| Formula | Symmetry | Case | Method | Remark | Result |
|---|---|---|---|---|---|
| Ti4FeS8 | F-43m, No. 216 | - | WC | - | theoretical band gap 0.00 eV |
| Cu4In7Sb | R3m, No. 160 | - | SevenNet-0 (machine-learned potential) | - | lowest optical phonon at the zone centre (negative if imaginary) 20.17 cm⁻¹ |
| SnSiGe2 | R3m, No. 160 | (0001)-plane biaxial strain: -3% | PET-MAD-S 1.6 (machine-learned potential) | - | volume 23.9 Å³/atom |
| Mo2S3Se | P3m1 | - | LDA | doubtful: it includes the strain energy of another functional's geometry | formation energy -1.00 eV/atom |
| BaTiO3 | Pm-3m, No. 221 | using the BaTaO3 cell parameters | PBE | - | mean distance to the nearest neighbour 2.229 Å; mean distance from the Ti site to its 6 nearest neighbours 2.059 Å |
| ZrGeO4 | Cmmm, No. 65 | - | HSE06@PBE | - | theoretical smallest direct gap 3.091 eV |
| PtGeSeTe | P4/mmm, No. 123 | - | r²SCAN+SOC | - | mean Fermi velocity 9.750 10⁵ m/s |
| hexagonal close-packed Y | - | - | PBE | without LO-TO splitting | highest zone-center phonon frequency 150 cm-1 |
| FeAl | Pm-3m | - | MACE-MPA-0 (machine-learned potential) | without LO-TO splitting | highest zone-center phonon frequency 294 cm-1 |
| Zr2FeAl | Pbcm, No. 57 | - | PBE | - | formation energy -0.27 eV/atom |
| AlB2As3 | R32, No. 155 | - | PBE | - | theoretical band gap 0.00 eV |
| CsLaIrO4 | I4mm, No. 107 | - | SevenNet-l3i5 (machine-learned potential) | - | formation energy -1.69 eV/atom |
| TiSi2O6 | C222, No. 21 | - | PBEsol | doubtful | mean distance from the Ti site to its 4 nearest neighbours 1.801 Å |
| MoSTe | P3m1, No. 156 | - | rVV10 | - | volume 22.2 Å³/atom |
| GaS | - | nanosheet | PBE+D3(BJ) | - | electron affinity 3.77 eV |
| Sb2Se2Te | R-3m, No. 166 | - | PBE+D3(BJ) | - | lowest optical phonon at the zone centre (negative if imaginary) 58.11 cm⁻¹ |